Simulation summary

Formula  Space group  Theory  Remark  Result
ZrTiSb  P4/nmm  GGA-PBEsol  -  C33 224.0 GPa; C44 33.90 GPa; Drude plasma energy ħω_p averaged over directions 3.329 eV; free-carrier plasma energy in the ab plane 3.756 eV; c-axis Drude plasma frequency 2.245 eV; directionally averaged resistivity–mean free path product 17.73 10⁻¹⁶ Ω m²
ordered Ta$_{1.5}$Nb$_{1.5}$S$_2$  Amm2  HSE06+D3(BJ)  doubtful: it relaxed to a cell whose proportions differ from the given one's by over 8%  average volume per atom 15.4 Å³ per atom
CsGaH$_2$  Cmcm  PET-OMAD-S (machine-learned potential)  -  average volume per atom 21.5 Å³ per atom
W$_3$Cu  Immm  GGA-PBEsol  -  electron-phonon coupling parameter 0.619; electron mean free path (EMFP) at 300 K 4.256 nm
ordered In$_{0.5}$Al$_{0.5}$Zn  P4/mmm  BEEF-vdW  -  electronic density of states near the Fermi level (within about 0.2 eV) 0.363 states/eV per atom; G$_{Hill}$ 5.21 GPa; Hill Young's modulus E$_H$ 15.06 GPa; C11 54.74 GPa; C12 46.84 GPa; C13 34.76 GPa
NaNiCl₃  #148  GGA-PBEsol  -  lowest q = 0 optical phonon frequency ν$_{opt}$ (minus sign if imaginary) 100.4 cm-1
NiCuP2  P-3m1  MS2  -  electronic density of states near the Fermi level (within about 0.2 eV) 0.306 states/eV per atom; avg. Fermi velocity v$_F$ 6.898 10⁵ m/s
La$_6$CoO$_{12}$  R-3  SevenNet-l3i5 (machine-learned potential)  without LO-TO splitting  highest optical phonon frequency at Γ 512 cm-1